According to harmonic transition-state theory on rev-vdW-DF2, the reaction Ru(EtCp)2* → Ru(EtCp)* + (EtCp)* on Ru(0001) precovered with 7.5 NH per nm² (1.59 nm² cell) (remark: this method missed its lab check on clean surfaces' barriers; a lower path, on which other bonds change too, may exist; the path may rise further; only an estimate, as no saddle converged; may be too fast, as any rise to the separated fragments isn't counted) has a log₁₀ of the forward rate constant k_f (s⁻¹) at 200 °C of -8.3, a log₁₀ of the forward rate constant k_f (s⁻¹) at 300 °C of -4.5, a log₁₀ of the forward rate constant k_f (s⁻¹) at 400 °C of -1.7 and a log10(s_r) at 300 °C, with s_r the reactive sticking coefficient without blocking by the layer of -13.4. According to DFT (PBEsol), the point defect W_Ru in B2 AlRu in Pm-3m (remark: not checked against measurements) has a change in defect formation energy at -1.5% volumetric strain under hydrostatic deformation of 88 meV, a change in defect formation energy at +1.5% volumetric strain under hydrostatic deformation of -85 meV, a ΔE_f at -2% biaxial strain in the (001) plane of 117 meV, a ΔE_f at +2% biaxial strain in the (001) plane of -128 meV, a ΔE_f at -1% strain under uniaxial stress along [100] of 20 meV and a ΔE_f at +1% strain under uniaxial stress along [100] of -21 meV. At the PBEsol ΔSCF on r²SCAN+rVV10 geometries level, an N atom (in C11H24N3Zr; bonded to H, 2 C and Zr) of reacted ZrCp(NMe2)3 (turned into C11H24N3Zr (with H from the slab, on O)) on Si(100)-(2×1), with one OH and one H on each dimer, and every OH on the same side of the row (coverage 0.85 per nm²) (remark: not checked against measurements; other products may be lower) shows a nitrogen 1s binding energy minus that of nitrogen bonded to 2 carbon atoms and one zirconium atom in gaseous ZrCp(NMe2)3 of 1.93 eV. At the r²SCAN + T-matrix and Boltzmann transport level, the point defect Zn_C in 3C-SiC (charge +1, 3 unpaired electrons, no free-carrier scattering, 1e20 defects/cm³) (remark: this method missed its lab check on dopants that give free carriers; the defect's scattering is probably a little low; leaves out scattering by the defect's spin or reorientation; may not be converged in the phonon mesh) shows a κ_L at 200 K of 296 W m⁻¹ K⁻¹, a κ_L at 400 K of 170 W m⁻¹ K⁻¹ and a κ_L at 600 K of 122 W m⁻¹ K⁻¹. At the scalar-relativistic ωB97M-V level, the Hf–Ta pair (neutral atoms, isolated) (lowest electronic state found, spin-unrestricted) (remark: unlike r2SCAN's) shows a N↑ − N↓ at 1.8 Å separation of 3. According to DD-RSH-CAM, the point defect Gd_La in hexagonal La2O3 in P-3m1 (remark: a further charge may be stable) has a lowest stable charge state of -1 e. According to ωB97M-V/SMD//B3LYP-D4, the aqueous cleavage of the Si-Si bond of Si(SiH3)2F-SiH3 (a cluster model of silicon) by OH⁻ (3 further explicit waters, etchant at 1 mol/L, associative path) (remark: this method missed its lab check; the change with temperature is unreliable; rough, as its top isn't a saddle) has a Gibbs free energy of activation ΔG‡ at 80 °C for the greatest climb from the reactants or any previously reached minimum of 26.5 kJ/mol and a log10 of the Eyring rate constant per bond (s⁻¹) at 80 °C and 1 M etchant of 8.9. At the r²SCAN ΔSCF level, Cu on Hf's site in monoclinic HfO2 in P21/c (charge -3, atom: O with 2 Hf at 1.95 to 2.02 Å and 1 Cu at 1.97 Å, 2.0 Å from the defect) (remark: such values missed their lab check) shows an O 1s binding energy shift with respect to the corresponding site in the pristine bulk of -1.01 eV, an O 1s core-level binding energy shift relative to the average over O sites in the perfect crystal of -1.26 eV, an O 1s BE shift due to initial-state effects, relative to the same lattice site in the pristine bulk of -0.91 eV and a final-state contribution to the O 1s core-level shift relative to the same site in the perfect crystal of -0.10 eV. At the PW6B95-D3(BJ)//ωB97X-D3(BJ) level, the abstraction WOCl4(g) + CH3(g) → WOCl3(g) + CH3Cl(g) (remark: the same calculation in ωB97M-V missed its lab check on transition metals' reaction enthalpies; strong spin-orbit coupling is left out) shows a Δ_rH(298 K) of -68.6 kJ/mol. According to r²SCAN with spin–orbit coupling, PdSrGe3 in I4mm (r2SCAN structure) has a ρ₀λ product along a (constant mean free path approximation) of 13.7 ×10⁻¹⁶ Ω m², a ρ₀λ product along c (constant mean free path approximation) of 20.8 ×10⁻¹⁶ Ω m² and a ratio λ/⟨σ⟩ of mean free path to direction-averaged conductivity (constant λ) of 15.5 ×10⁻¹⁶ Ω m². At the ωB97X-D3(BJ) level, the prereaction complex for CH3CH2OH(g) + Si(OCH3)(OSiH3)3(g) → CH3OH(g) + Si(OSiH3)3(OCH2CH3)(g) (singlet; second reactant: a molecular model of a methoxy group; surface modeled: silica) shows a Si–O separation for the bond created by the reaction of 3.07 Å and a silicon-oxygen bond order from Mayer analysis for the bond that the reaction forms of 0.04. According to hybrid DFT (HSE06), P on Si's site in HfSiO4 in I41/amd (net spin 1 μB at charge 0 and 0 μB at charge -1) (remark: one charge is never the lowest (negative U); it has rearranged away from the named sites; one vibration describes it poorly; such values missed their lab check) has a Huang–Rhys factor on the q = 0 potential energy surface, starting from the q = -1 structure of 45, a ħω_eff, charge state q = 0, along the 0/-1 configuration coordinate of 66 meV, a Huang–Rhys factor on the q = -1 potential energy surface, starting from the q = 0 structure of 44, a ħω_eff, charge state q = -1, along the 0/-1 configuration coordinate of 50 meV and a photoluminescence linewidth at 0 K for recombination of a valence-band hole with the defect in charge state -1 of 0.55 eV. At the ωB97X-D3(BJ) level, the reactant complex of the gas-phase abstraction Ni(tmeda)Cl2 + CH3 → Ni(tmeda)Cl + CH3Cl (doublet; tmeda: tetramethylethylenediamine) (remark: spin-contaminated) shows a d(Ni–Cl) for the bond broken by the reaction of 2.23 Å, a Mayer bond order of the Ni–Cl bond broken in the reaction of 0.80, a C–Cl separation for the bond created by the reaction of 2.88 Å and a carbon-chlorine bond order from Mayer analysis for the bond that the reaction forms of 0.03. According to DFT (r2SCAN), S in place of Sc at the Σ = 3 (112) symmetric tilt grain boundary (tilt axis [1-10]) in L1_2 Al3Sc (substituting on the most open Sc site, one solute atom per 1.64 nm²) (remark: not checked against measurements) has an impurity segregation energy with respect to a substitutional lattice site in bulk Al3Sc (negative if bound) of -1.98 eV. At the HSE06 on r²SCAN geometries level, a Ga atom (bonded to 4 O; 3.60 Å from the defect) at an O vacancy holding one H (charge -1; as H on metal; the missing O was bonded to 1 In, 1 Ga and 1 Zn; nearest metals Zn at 1.6 Å, Ga at 2.0 Å, In at 2.5 Å, Ga at 3.2 Å and Zn at 3.7 Å) in amorphous InGaZnO4 of low density (4.75 g/cm³) (remark: such values missed their lab check; a learned potential made the glass; metals trap two of the electrons, and in HSE06 such forms are almost never as stable as charge +1) shows a quadrupole interaction constant C_Q of the ⁷¹Ga nucleus of -13.4 MHz. At the r²SCAN+rVV10 level, the band of the antisymmetric N-H stretch of NH2 bonded to Si (2 modes per cell) at the reacting site after the step N-H* + Hf(NEtMe)4 → N-Hf(NEtMe)3* + HNEtMe on β-Si3N4(0001) with 6.0 NH2 and 6.0 NH per nm² (1.5 nm² cell) (remark: such values missed their lab check in r2SCAN+rVV10; the product may have lower forms) shows a harmonic vibrational frequency (intensity-weighted average) of 3584 cm^-1, a band position with Morse anharmonic correction of 3425 cm^-1 and a harmonic wavenumber ν̃ of the deuterated analogue (D instead of H) of 2641 cm^-1. According to TASK on r²SCAN geometries, the F-43m phase of SiGe with Bi-for-Si substitution at 6.25% of the Si positions (doping level 1.5×10²¹ cm⁻³) (ordered alloy, periodic array of neutral dopants, at the undoped r2SCAN lattice, no spin-orbit coupling) (remark: not checked against measurements) has a doping-induced energy shift of the bottom level of the split CB edge manifold of -0.182 eV, a lowest-sublevel spectral weight of the split conduction band minimum (CBM) of 82 %, a doping-induced shift of the second-lowest level of the split conduction band edge of 0.296 eV and a spectral weight (split conduction band edge, 2nd-lowest level) of 13 %. According to HSE06 on r²SCAN geometries, an H atom (neighbours Ga at 1.68 Å (which has 4 O), In at 2.00 Å (5 O); nearest O at 2.52 and 2.54 Å; H at 2.20 Å) at an O vacancy holding two H (charge +1; as two H on metals; the missing O was bonded to 1 In and 3 Ga; nearest metals Ga at 2.1 Å, Ga at 2.3 Å, In at 2.3 Å, Ga at 2.9 Å and In at 3.6 Å) in a-InGaO (In:Ga = 1:5) (remark: a learned potential made the glass; the structure isn't a minimum in HSE06; this form is never the stable one in HSE06) has a ¹H a_iso of 68.9 MHz, an A_min(¹H) (hyperfine principal value of smallest magnitude) of 63.7 MHz, an A_mid(¹H) (hyperfine principal value of intermediate magnitude) of 66.1 MHz and a ¹H hyperfine coupling tensor principal component (largest in magnitude) of 77.0 MHz. At the r²SCAN+rVV10 level, a free-standing (-111) film of 6 cation layers cut from monoclinic (P21/c) HfO2 (bare, doped with 2 Nd for Hf and 1 O vacancy per 44 Å² cell, dopants in the second cation layer) (remark: this method missed its lab check) shows a segregation energy from the film's middle (negative if favorable) of -0.330 eV per Nd. At the hybrid DFT (HSE06) level, Al on Zn's site next to a vacancy of Zn in wurtzite ZnO in P63mc (charge 0, spin 1/2, about C1 symmetry, nucleus: Zn with 4 O at 1.93 to 2.01 Å, 2.01 Å from the atom with the most spin) (remark: the isotropic part lacks core polarization) shows a ⁶⁷Zn isotropic hyperfine interaction A_iso of -17.2 MHz and a b(⁶⁷Zn) (hyperfine convention A∥ = a + 2b) of 2.12 MHz. At the harmonic transition-state theory on rev-vdW-DF2 level, AlH2I(ads) → AlHI(ads) + H(ads) on NiAl(110) with mixed Al/Ni termination (remark: this method missed its lab check on barriers) shows a log₁₀ of the forward rate constant k_f (s⁻¹) at 200 °C of 13.0, a log₁₀ of the forward rate constant k_f (s⁻¹) at 300 °C of 13.1, a log₁₀ of the forward rate constant k_f (s⁻¹) at 400 °C of 13.1, a log10 of the backward rate constant in site⁻¹ s⁻¹ at 300 °C and unit coverages of 10.5 and a common logarithm of the reaction probability per molecule striking the surface from the gas at 300 °C of 0.0. According to PBE0-D3(BJ), gaseous MoEt4 has a molecular dipole of 0.00 D, an E(HOMO) of -5.53 eV, a computed E_LUMO − E_HOMO of 4.62 eV, a ZPE correction to the electronic energy of 667.9 kJ/mol, an entropy at 298 K and standard pressure of 534 J/(mol K) and a strongest IR band position (harmonic) of 3022 cm^-1. At the r²SCAN+rVV10 level, the point defect Al_As in As2Se3 in C2/m (on the 4i site with 6 Se neighbours at a mean 2.68 Å) shows a d_NN(Al–Se) at q = 0 of 2.49 Å and an Al off-site displacement, q = 0 of 0.06 Å. According to r²SCAN+rVV10, a shorted capacitor of wurtzite AlN (0001) between Ta-ended TaC(111) electrodes (8 cation planes thick, rock-salt TaC strained to fit the film, abrupt single-domain model, planes counted from the interface that the polarization points away from) (remark: not checked against measurements) has a DOS at the Fermi level in cation layer 1 of 0.019 per eV per cation, a DOS at the Fermi level in cation layer 2 of 0.0011 per eV per cation, a DOS at the Fermi level in cation layer 3 of 0.00018 per eV per cation, a DOS at the Fermi level in cation layer 4 of 1.7e-05 per eV per cation, a DOS at the Fermi level in cation layer 5 of 2.7e-05 per eV per cation and a DOS at the Fermi level in cation layer 6 of 0.00052 per eV per cation. According to HSE06 + Boltzmann transport with a constant mean free path, Zr3Al in Pm-3m (r2SCAN structure) (remark: not checked against measurements) has a transverse orbital magnetoresistance Δρ/ρ at Bλ = 100 T nm (averaged over three axes) of 1.4 %, a transverse orbital magnetoresistance Δρ/ρ at Bλ = 1000 T nm (averaged over three axes) of 36 %, a three-axis-averaged longitudinal orbital magnetoresistance at Bλ = 100 T·nm of 0.78 % and a three-axis-averaged longitudinal orbital magnetoresistance at Bλ = 1000 T·nm of 11 %. According to HSE06 on r²SCAN+rVV10 geometries, the polar AbA BcB configuration of parallel bilayer MoS2 (at +2% biaxial strain, sites lettered from the bottom, anions in capitals) (remark: not checked against measurements) has a VB1–VB2 splitting at K of 60 meV and an average electrostatic potential at the top-layer atoms relative to the bottom-layer atoms of -54.7 mV. At the rev-vdW-DF2//r²SCAN+rVV10 level, the reaction F(g) → F(surface) on initially bare CoSi2(111), ending in a Si-Co-Si trilayer, after adsorbing 8.2 F per nm² (1.10 nm² cell) (remark: not checked against measurements) shows an integral reaction energy at this coverage, averaged from zero coverage of -5.29 eV. According to DFT (r2SCAN), Sn-doped, O-deficient polar orthorhombic Pca2_1 HfO2 with Sn on 6.25% of cation sites and uncompensated vacancies on 1.56% of O sites (stress-free, one quasi-random Hf30Sn2O63 cell, uniform polarization reversal with the polar and spacer layers swapping roles) (remark: not checked against measurements) has an activation barrier for ferroelectric switching of 53.7 meV per formula unit, a relative energy of the reversed state (initial state = 0, dopants not redistributed) of 18.2 meV per formula unit and a ferroelectric polarization P_s along c, half of the total reversal 2P_s of 48.1 μC/cm². At the PBE0-D3(BJ) on r²SCAN+rVV10 geometries level, one Xe atom in hydrogenated amorphous silicon nitride (SiN:H) with 20% H (modelled as Si44N62H26) (at one cell's bottleneck, in a ring of 7 Si and 7 N atoms, centred 1.71 Å from the nearest atom of the undisturbed glass, closest contact Xe to H 2.51 Å) (remark: not checked against measurements; the glass is a bond-switching model; bonds of the glass change) shows a permeation activation energy E_P (maximum along the most favorable pathway through the glass, measured from the free gas) of 5.40 eV and a diffusion activation energy E_D (maximum along the most favourable pathway through the glass, measured from the most stable site) of 4.37 eV. At the scalar-relativistic MP2 level, an isolated pair of neutral I and Ta atoms (lowest electronic state found, relative to the separate atoms) (remark: not checked against measurements; lacks spin-orbit coupling, which matters here) shows an interatomic potential at 1.8 Å of 8.653 eV and an interatomic potential at 2.2 Å of -1.718 eV. According to r²SCAN on HSE06 geometries, the point defect Ir_Si in low quartz (SiO2) (charge +2, spin 1/2, about C2 symmetry, nucleus: Si with 4 O at 1.58 to 1.74 Å, 3.23 Å from the atom with the most spin, mean of 2 alike) has an atomic spin population (Voronoi partitioning) of 0.000 electrons. At the LAK on r²SCAN geometries level, an O atom (bonded to 3 Ga; 3.57 Å from the defect) at an O vacancy holding one H (charge -1; as H on metal; the missing O was bonded to 2 In and 1 Ga; nearest metals Ga at 1.8 Å, In at 2.2 Å, In at 2.2 Å, Ga at 3.4 Å and In at 3.5 Å) in amorphous InGaZnO_x (In/Ga/Zn molar ratio 2/3/1) (remark: such values missed their lab check; a learned potential made the glass; it may ionize in a larger cell; metals trap two of the electrons, and in HSE06 such forms are almost never as stable as charge +1; includes a lasting rearrangement of the glass) shows a nuclear quadrupole coupling constant C_Q of ¹⁷O of 5.17 MHz.